formula	space group	case	functional	remark	result
B1 thorium monocarbide	-	-	r²SCAN	-	electron–phonon coupling constant λ 0.70; proportion of the total e-ph coupling strength λ carried by the three lowest-lying branches 24 %; superconducting T<sub>c</sub> 5.9 K; superconducting critical temperature T<sub>c</sub> (anisotropic calculation) 7.6 K; T<sub>c</sub>^McMillan 6.6 K; critical temperature T<sub>c</sub> estimated with the Allen–Dynes equation 6.9 K
AlSiP<sub>3</sub>	No. 62	-	HSE06 with spin–orbit coupling	-	ratio of a-axis electrical conductivity to relaxation time at 600 K without doping 0.0020 ×10¹⁸ per Ω m s; ratio of a-axis electrical conductivity to relaxation time at 900 K without doping 0.059 ×10¹⁸ per Ω m s; ratio of b-axis electrical conductivity to relaxation time at 600 K without doping 0.00069 ×10¹⁸ per Ω m s; ratio of b-axis electrical conductivity to relaxation time at 900 K without doping 0.020 ×10¹⁸ per Ω m s; σ<sub>cc</sub>/τ at zero doping and T = 600 K 0.0016 ×10¹⁸ per Ω m s; σ<sub>cc</sub>/τ at zero doping and T = 900 K 0.047 ×10¹⁸ per Ω m s
calcium nitride fluoride	No. 227	-	r²SCAN	-	mean onsite force constant of the calcium atoms 134 N/m; mean onsite force constant of the nitrogen atoms 146 N/m; mean onsite force constant of the fluorine atoms 40 N/m
In<sub>2</sub>(CN<sub>2</sub>)<sub>3</sub>	No. 167	temperature: 600 K	r²SCAN	-	cutoff frequency for 50% of the phonon heat transport in 100 nm grains 70 cm-1; cutoff frequency for 90% of the phonon heat transport in 100 nm grains 281 cm-1
K<sub>2</sub>ZnSi<sub>2</sub>O<sub>6</sub>	No. 20	-	r²SCAN	-	rms vibrational amplitude of potassium along a single axis at T = 0 K 0.064 Å; rms vibrational amplitude of zinc along a single axis at T = 0 K 0.043 Å; rms vibrational amplitude of silicon along a single axis at T = 0 K 0.044 Å; rms vibrational amplitude of oxygen along a single axis at T = 0 K 0.061 Å
LiHSeO3	P212121	-	r²SCAN	-	static ε<sub>r</sub> 6
Bi<sub>2</sub>AsTe	No. 166	-	PBEsol with spin–orbit coupling	-	intraband plasma frequency Ω<sub>p</sub> 6.3 eV; Fermi-surface rms of the electron group velocity 0.95 ×10⁶ m/s; ω<sub>log</sub> 7.7 meV; Allen–Dynes root-mean-square phonon frequency ω<sub>2</sub> 9.4 meV; electron-phonon coupling constant λ times mean square phonon energy 78 meV²; phonon energy at which the cumulative electron-phonon coupling λ(ω) reaches half its total 8.8 meV
Sr5Sn2As6	Pbam	at 600 K	r2SCAN+rVV10	-	percentage ratio of third-order to harmonic forces under classical thermal sampling 28; four-phonon percentage of the total scattering rate of heat-carrying phonons 9; percentage contribution of tunneling to thermal conductivity 19
LuBi<sub>2</sub>O<sub>4</sub>Br	No. 123	-	r²SCAN	-	formation energy from the elements -2.1 eV atom⁻¹
double perovskite barium magnesium tungstate	-	-	r²SCAN	-	rms vibrational amplitude of barium along a single axis at T = 0 K 0.035 Å; rms vibrational amplitude of magnesium along a single axis at T = 0 K 0.050 Å; rms vibrational amplitude of tungsten along a single axis at T = 0 K 0.026 Å; rms vibrational amplitude of oxygen along a single axis at T = 0 K 0.056 Å
C<sub>4</sub>H<sub>12</sub>BKO<sub>12</sub>Sr	No. 1	-	r2SCAN+rVV10 and r2SCAN	signs depend on the cell's orientation	piezoelectric modulus d<sub>31</sub> -0.9 pC/N; piezoelectric modulus d<sub>32</sub> -2.8 pC/N; piezoelectric modulus d<sub>33</sub> 1.6 pC/N; piezoelectric modulus d<sub>34</sub> -10.4 pC/N; piezoelectric modulus d<sub>35</sub> 5.1 pC/N; piezoelectric modulus d<sub>36</sub> -7.1 pC/N
scandium(III) sulfide	No. 148	temperature: 300 K	r²SCAN	-	cutoff frequency for 50% of the phonon heat transport in 100 nm grains 83 cm-1; cutoff frequency for 90% of the phonon heat transport in 100 nm grains 218 cm-1
orthorhombic perovskite praseodymium gallate	-	-	r²SCAN	-	rms vibrational amplitude of praseodymium along a single axis at T = 0 K 0.032 Å; rms vibrational amplitude of gallium along a single axis at T = 0 K 0.034 Å; rms vibrational amplitude of oxygen along a single axis at T = 0 K 0.055 Å
lithium scandate	No. 141	-	r²SCAN	-	mean atomic volume 10 A^3/atom
ordered Hg<sub>0.5</sub>Cd<sub>0.5</sub>Te	No. 8	temperature: 300 K	r2SCAN+rVV10	-	ω at 50% κ<sub>ph</sub> accumulation 27 cm-1; ω at 90% κ<sub>ph</sub> accumulation 75 cm-1
Sr<sub>7</sub>CaPt<sub>2</sub>O<sub>12</sub>	No. 155	-	r²SCAN	-	mean onsite force constant of the strontium atoms 126 N/m; mean onsite force constant of the calcium atoms 172 N/m; mean onsite force constant of the platinum atoms 627 N/m; mean onsite force constant of the oxygen atoms 157 N/m
ZnIn<sub>2</sub>CrO<sub>6</sub>	No. 1	temperature: 300 K	r2SCAN+U	-	median mean free path of heat-carrying phonons 45 nm; median velocity of the phonons responsible for heat conduction 3.0 km s⁻¹; median lifetime of heat-carrying phonons 13 ps
BaSi2B2O8	Pnma	-	r²SCAN	-	wavenumber ν̃ of the most intense IR line 928 cm-1; integrated intensity of the strongest infrared absorption band 1925 km/mol; total integrated IR intensity 11566 km/mol; highest polar longitudinal optical phonon frequency 1218 cm-1
BaAgAuSe<sub>2</sub>	No. 67	electrons in the conduction band	HSE06 with spin–orbit coupling	-	peak relaxation-time-normalized power factor at 300 K 15 ×10¹⁰ W/(m K² s); peak relaxation-time-normalized power factor at 600 K 45 ×10¹⁰ W/(m K² s); peak relaxation-time-normalized power factor at 900 K 77 ×10¹⁰ W/(m K² s)
perovskite potassium zinc fluoride	No. 221	electrons in the conduction band	r2SCAN with spin–orbit coupling	-	thermoelectric power at 900 K and a carrier density of 1e+18 cm⁻³ -537 μV K⁻¹; thermoelectric power at 900 K and a carrier density of 1e+19 cm⁻³ -340 μV K⁻¹; thermoelectric power at 900 K and a carrier density of 1e+20 cm⁻³ -157 μV K⁻¹
Ag<sub>2</sub>SnSe<sub>2</sub>S	No. 36	hole carriers	r2SCAN with spin–orbit coupling	The undoped crystal's own electrons and holes change the coefficient by 10 μV/K or more up to 10¹⁸ per cm³ at 300 K, up to 10¹⁹ at 600 K and up to 10²⁰ at 900 K, and the second set's often at heavier doping and lower temperature too. Those values, of which some even have their sign reversed, hang on the gap, and on giving electrons and holes the same relaxation time. r2SCAN usually makes a gap too narrow. HSE06 gives these bands a gap of 0.80 eV	thermoelectric power at 600 K and a carrier density of 1e+18 cm⁻³ -156 μV K⁻¹; thermoelectric power at 600 K and a carrier density of 1e+19 cm⁻³ 229 μV K⁻¹; thermoelectric power at 600 K and a carrier density of 1e+20 cm⁻³ 292 μV K⁻¹; thermoelectric power at 600 K and a carrier density of 1e+21 cm⁻³ 126 μV K⁻¹
alpha-CsHF2	I4/mcm	-	r²SCAN	-	gravimetric heat capacity at constant volume (298 K) 0.414 kJ/(kg K)
Sr<sub>2</sub>Sn	No. 62	-	r²SCAN	-	gravimetric heat capacity at constant volume (298 K) 0.250 kJ/(kg K)
indium monotelluride	No. 166	electrons in the conduction band	r2SCAN with spin–orbit coupling	The undoped crystal's own electrons and holes change the coefficient by 10 μV/K or more up to 10¹⁸ per cm³ at 600 K and up to 10¹⁹ at 900 K, and the second set's often at heavier doping and lower temperature too. Those values hang on the gap, and on giving electrons and holes the same relaxation time. r2SCAN usually makes a gap too narrow. HSE06 gives these bands a gap of 0.84 eV	thermoelectric power at 900 K and a carrier density of 1e+18 cm⁻³ -197 μV K⁻¹; thermoelectric power at 900 K and a carrier density of 1e+19 cm⁻³ -363 μV K⁻¹; thermoelectric power at 900 K and a carrier density of 1e+20 cm⁻³ -195 μV K⁻¹; thermoelectric power at 900 K and a carrier density of 1e+21 cm⁻³ -63 μV K⁻¹